1. magnesia, (001) face, 8.4 Å film: r²SCAN E_vac − E_VBM 5.45 eV; vs experiment: MgO (Fm-3m): ionisation energy = 6.7 eV (MIES)